| Crystal | Case | Method | Remark | Highest spin moment of any atom [μ_B] |
|---|---|---|---|---|
| wurtz-stannite AgCd2GaS4 | bismuth incorporated on the sulfur sublattice (site 3 of 3), 1 in 16 | r2SCAN | doubtful: differences from other cells or methods may come from unequal k-meshes, smearings or other settings | 0.253 |